Calculated properties

## wurtzite gallium nitride (P6$_3$mc), Mn$_{Ga}$–Cd$_{Ga}$, charge 0, spin 3/2, about Cs symmetry, nucleus: Mn with 4 N at 1.79 to 1.94 Å, part of the defect and with the most spin
hybrid DFT (HSE06) results
remark: transition-metal guests' couplings missed their lab check; the orbital term is left out, and may be large
principal value of A(⁵⁵Mn) with the smallest absolute value: -28.7 MHz
⁵⁵Mn principal HFCC A$_{ii}$ (intermediate in magnitude): -63.7 MHz
⁵⁵Mn hyperfine matrix eigenvalue with the largest absolute value: -173 MHz
core-polarization contribution to the ⁵⁵Mn isotropic hyperfine constant: -252 MHz